vapor-phase reaction CpMo(CO)2(allyl) + SiH2Cl2 ⟶ CpMo(CO)2H + SiHCl2CH2CHCH2 | ωB97X-D3(BJ) | Mo-H distance (new bond, first product): 1.67 Å | Mayer bond order between the newly bonded Mo and H atoms in the first product: 0.80 | charge on Mo in the first product from Hirshfeld population analysis: 0.36 e | distance between the newly bonded Si and C atoms in the second product: 1.86 Å | Si–C Mayer bond order in the second product (new bond): 1.08 | Hirshfeld charge of the silicon atom in the second product: 0.36 e
reactant complex of the gas-phase abstraction MoHCp(CO)3 + Cl → MoCp(CO)3 + HCl, doublet | ωB97X-D3(BJ) | r(Mo–H) of the scissile bond: 1.70 Å | Mayer bond order of the reaction's scissile Mo–H bond: 0.73 | Cl–H separation for the bond created by the reaction: 2.89 Å | bond order (Mayer) of the Cl–H bond formed on going from reactants to products: 0.00
the gas-phase protolysis MoHCp(CO)3 + HI → MoCpI(CO)3 + H2 | ωB97X-D3(BJ) | first reactant's reacting Mo–H bond length: 1.70 Å | Mayer bond order of the reacting Mo-H bond in the first reactant: 0.72 | atomic charge of Mo in the first reactant from Hirshfeld population analysis: 0.30 e | second reactant's reacting H–I bond length: 1.61 Å | BO_Mayer(H–I) of the reacting bond in reactant 2: 0.99
MoH(O)2Cl + BH3 → MoH2(O)2 + BH2Cl (gas-phase ligand exchange) | ωB97X-D3(BJ) | Mo-H distance (new bond, first product): 1.72 Å | Mayer bond order between the newly bonded Mo and H atoms in the first product: 0.94 | charge on Mo in the first product from Hirshfeld population analysis: 0.86 e
product complex of the gas-phase abstraction MoH2(EtCp)2 + H → MoH(EtCp)2 + H2, doublet | ωB97X-D3(BJ) | r(Mo–H) of the scissile bond: 4.10 Å | Mayer bond order of the reaction's scissile Mo–H bond: 0.02 | H–H distance (bond formed in the reaction): 0.76 Å | Mayer bond index for the H-H bond formed by the reaction: 0.97
transition state of the gas-phase protolysis MoH2(EtCp)2 + HCl → MoH(EtCp)2Cl + H2, singlet path | ωB97X-D3(BJ) | breaking Mo–H bond length: 2.35 Å | Mayer bond index of the breaking Mo···H bond: 0.20 | breaking H–Cl bond length: 2.18 Å | Mayer bond index of the breaking H···Cl bond: 0.08 | r_Mo–Cl (forming bond): 3.17 Å | Mo–Cl Mayer bond order (forming bond): 0.37
gas-phase ligand exchange between Mo(N(CH3)2)4 and Si2H6 yielding MoH(N(CH3)2)3 and CH3N(CH3)SiH2SiH3 | ωB97X-D3(BJ) | Mo-H distance (new bond, first product): 1.69 Å | Mayer bond order between the newly bonded Mo and H atoms in the first product: 0.92 | charge on Mo in the first product from Hirshfeld population analysis: 0.62 e | distance between the newly bonded Si and N atoms in the second product: 1.72 Å | Si–N Mayer bond order in the second product (new bond): 1.12 | Hirshfeld charge of the reaction-site Si atom in the second product: 0.26 e